{"compound": "O-covered Mo(110) (0.50 ML, threefold sites, 2×1)", "system": "surface O atom (bonded to 3 Mo, and to Si of the adsorbate; 0.3 Å above the adsorbate-free surface's top heavy atom) beside reacted SiH3(NMe2) (split into C2H8NSi (on Mo and O) and H (on Mo)), coverage 0.89 per nm²", "method": "r2SCAN+rVV10", "remark": "other products may be lower", "shortest bond length O-Mo [Å]": 2.10, "longest bond length O-Mo [Å]": 2.37, "bond length O-Si (to the adsorbate) [Å]": 1.65}